α-quartz silicon(IV) oxide [P3221, No. 154], Nb incorporated on the Si sublattice (NbSi), charge -1, spin 1, about C2 symmetry, nucleus: Si with 4 O at 1.58 to 1.63 Å, 3.2 Å from the atom with the most spin, mean of 2 alike; HSE06 hybrid DFT (remark: the isotropic part lacks core polarization); isotropic ²⁹Si hyperfine coupling a: -9.00 MHz; axial ²⁹Si hyperfine coupling b (A∥ = a + 2b): -0.73 MHz
Si (elemental silicon), Ta interstitial (Ta(i)), charge 0, spin 1/2, about C3v symmetry, nucleus: Si with 4 Si at 2.36 Å, 5.93 Å from the atom with the most spin, mean of 3 alike; PBEsol on HSE06 geometries (remark: sensitive to the k-mesh; the isotropic part lacks core polarization); isotropic ²⁹Si hyperfine coupling a: -13.2 MHz; axial ²⁹Si hyperfine coupling b (A∥ = a + 2b): -0.95 MHz
sinoite (disilicon dinitride oxide), vacancy-H pair (V(N)–H(i)), charge -1, spin 1/2, about C1 symmetry, nucleus: Si with 1 O at 1.63 Å and 3 N at 1.72 to 1.73 Å, 3.13 Å from the atom with the most spin; PBEsol on HSE06 geometries (remark: this charge is never the stable one; the isotropic part lacks core polarization); isotropic ²⁹Si hyperfine coupling a: -50.0 MHz; axial ²⁹Si hyperfine coupling b (A∥ = a + 2b): -2.85 MHz
4H-SiC [P63mc], interstitial C next to interstitial C, 4H polytype, charge +1, spin 1/2, about Cs symmetry, nucleus: Si with 4 C at 1.86 to 1.89 Å, 2.8 Å from the atom with the most spin; HSE06 hybrid DFT (remark: the isotropic part lacks core polarization); isotropic ²⁹Si hyperfine coupling a: -34.4 MHz; axial ²⁹Si hyperfine coupling b (A∥ = a + 2b): -4.66 MHz
HfSiO4 [I41/amd], vacancy of Si, charge -2, spin 1, about C2 symmetry, nucleus: Si with 4 O at 1.62 to 1.63 Å, 3.4 Å from the atom with the most spin, mean of 2 alike; PBEsol on HSE06 geometries (remark: this charge is never the stable one; the isotropic part lacks core polarization); isotropic ²⁹Si hyperfine coupling a: 0.19 MHz; axial ²⁹Si hyperfine coupling b (A∥ = a + 2b): -0.22 MHz
beta-trisilicon tetranitride, Sb incorporated on the N sublattice (SbN), charge -1, spin 1/2, on the N site with 3 Si at a mean 1.74 Å, about Cs symmetry, nucleus: Si with 3 N at 1.76 to 1.83 Å and 1 Sb at 2.36 Å, with the most spin; DD-PBE0 on HSE06 geometries (remark: this charge is never the stable one; the isotropic part lacks core polarization); isotropic ²⁹Si hyperfine coupling a: -472 MHz; axial ²⁹Si hyperfine coupling b (A∥ = a + 2b): -31.4 MHz
monoclinic hafnium(IV) oxide [P21/c, No. 14], Si-O pair (Si(Hf)–O(i)), charge -1, spin 1/2, about C1 symmetry, nucleus: Si with 4 O at 1.63 to 1.66 Å, part of the defect, 3.09 Å from the atom with the most spin; HSE06 hybrid DFT (remark: this charge is never the stable one; the isotropic part lacks core polarization); isotropic ²⁹Si hyperfine coupling a: 6.90 MHz; axial ²⁹Si hyperfine coupling b (A∥ = a + 2b): -2.33 MHz
zinc-blende SiGe [F-43m], vacancy of Si, an ordered alloy, charge +1, spin 1/2, about C3v symmetry, nucleus: Si with 4 Ge at 2.40 to 2.41 Å, 2.41 Å from the atom with the most spin, mean of 3 alike; HSE06 hybrid DFT (remark: sensitive to the k-mesh; the isotropic part lacks core polarization); isotropic ²⁹Si hyperfine coupling a: -9.16 MHz; axial ²⁹Si hyperfine coupling b (A∥ = a + 2b): -4.30 MHz